{"formula": "BaPdCuGa", "sg": "#160", "case": "(0001) in-plane biaxial strain of +3%, no out-of-plane cell relaxation", "xc": "PET-OMAD-S (machine-learned potential)", "energy relative to the unstrained cell [meV/atom]": 18.40, "mean in-plane stress, positive in tension [GPa]": 4.171}
{"formula": "LiSnBr3", "sg": "#11", "case": "shear strain of +3.38% between the [100] and [010] directions", "xc": "CHGNet 0.3.0 (machine-learned potential)", "energy relative to the unstrained cell [meV/atom]": 0.108, "shear stress [GPa]": 0.033}
{"formula": "Ag2Ga2SSe3", "sg": "C2", "case": "+1.6% biaxial strain in the (001) plane", "xc": "r²SCAN", "energy relative to the unstrained cell [meV/atom]": 2.897, "mean in-plane stress, positive in tension [GPa]": 1.231}
{"formula": "Mg2AgZn2Hg", "sg": "C2/m", "case": "+2.25% biaxial strain in the (001) plane", "xc": "HISS", "remark": "doubtful", "energy relative to the unstrained cell [meV/atom]": 8.618}
{"formula": "Ga4PAsSb2", "sg": "#25", "case": "uniaxial strain ε = +0.75% along [010]", "xc": "vdW-DF3-opt2", "energy relative to the unstrained cell [meV/atom]": 0.254, "uniaxial stress, positive in tension [GPa]": 0.669}
{"formula": "Tl2Pb2S3", "sg": "#12", "case": "-2% (001) biaxial strain", "xc": "r2SCAN+rVV10+SOC", "energy relative to the unstrained cell [meV/atom]": 5.050, "mean in-plane stress, positive in tension [GPa]": -1.476}
{"formula": "hexagonal La2O3", "sg": "#164", "case": "shear strain of +5.4% between the [1-100] and [0001] directions", "xc": "PBEsol", "energy relative to the unstrained cell [meV/atom]": 9.657, "shear stress [GPa]": 3.609}
{"formula": "Sr5MgO6", "sg": "#12", "case": "+3% (100) biaxial strain", "xc": "rigid-ion Morse (force field)", "energy relative to the unstrained cell [meV/atom]": 10.62, "mean in-plane stress, positive in tension [GPa]": 3.464}